Within MS-B86bl, TaTiIr10 (Pmmm) (+2% biaxial strain in the (001) plane) is found to have a density of states within about 0.4 eV of the Fermi energy of 0.774 states/eV per atom. C20H20F6O4PS12 (P-1, #2) (uniaxial [010] strain of +0.75%) was studied in HSE06+D3(BJ), where its density of states within about 0.4 eV of the Fermi energy equals 0.059 states/eV per atom. Zr3TiSb4 (P-6m2) (P-6m2 order with 0% unlike pairs) was studied in r²SCAN+SOC, where its density of states within about 0.4 eV of the Fermi energy equals 0.555 states/eV per atom. Fe2Ni9Sn (P4/mmm, #123) was studied in DFT (LDA), where its density of states within about 0.4 eV of the Fermi energy equals 0.865 states/eV per atom, its spin polarisation near the Fermi level equals -39.10 % and its maximum atom-resolved spin moment equals 2.835 μB. TiNb3S4Se4 (P3m1, #156) (pressure: 6 GPa) was studied in r²SCAN+D3(BJ) (remark: doubtful), where its density of states within about 0.4 eV of the Fermi energy equals 0.370 states/eV per atom. V2CrMo3Mn6 (I4mm, #107) (pressure: 1.5 GPa) was studied in DFT-PBEsol, where its density of states within about 0.4 eV of the Fermi energy equals 1.079 states/eV per atom. Within BEEF-vdW, Si9C7 (R3m, #160) (pressure: 1 GPa) (remark: doubtful) is found to have a density of states within about 0.4 eV of the Fermi energy of 0.233 states/eV per atom. Within DFT-PBEsol, CrCu5 (Cm, #8) is found to have a density of states within about 0.4 eV of the Fermi energy of 0.458 states/eV per atom and a maximum atom-resolved spin moment of 2.719 μB. Co2PdFe9 (P4/mmm, #123) was studied in DFT (r2SCAN), where its density of states within about 0.4 eV of the Fermi energy equals 0.488 states/eV per atom, its spin polarisation near the Fermi level equals -48.00 % and its maximum atom-resolved spin moment equals 2.911 μB. Pt3PdSe8 (R-3m, #166) ([11-20], [0001] shear strain component = +5.4%) was studied in vdW-DF-cx, where its density of states within about 0.4 eV of the Fermi energy equals 0.171 states/eV per atom. Cu12InSn2 (I4/m, #87) was studied in DFT (r2SCAN), where its density of states within about 0.4 eV of the Fermi energy equals 0.251 states/eV per atom. Within HLE17, Ni8AgAu3 (P-6m2, #187) is found to have a density of states within about 0.4 eV of the Fermi energy of 1.338 states/eV per atom, a spin polarisation near the Fermi level of -71.42 % and a maximum atom-resolved spin moment of 0.465 μB. Within DFT (r2SCAN), ordered Zr2PtZn0.75Hg0.25 (Immm, #71) ((001) biaxial strain, ε = +1.5%) is found to have a density of states within about 0.4 eV of the Fermi energy of 0.825 states/eV per atom, a strain-induced change in total energy of 3.628 meV atom⁻¹ and a mean biaxial stress (tension positive) of 2.473 GPa. Within DFT (r2SCAN), Co2Cu4Al9 (P-3m1) is found to have a density of states within about 0.4 eV of the Fermi energy of 0.223 states/eV per atom. ordered SbP0.5As1.5Ga (F-43m, #216) was studied in revTPSS, where its density of states within about 0.4 eV of the Fermi energy equals 0.530 states/eV per atom. Hf2CN (Pmm2, #25) was studied in revTPSS, where its density of states within about 0.4 eV of the Fermi energy equals 0.199 states/eV per atom.